r²SCAN predicts that Pt4YBa (#216) has a B_0 of 144 GPa.
GGA-PBEsol gives Mo2MnMgO8 (#3) (+1% isotropic strain within the (010) plane) a volume per atom of 11.0 Å³ per atom.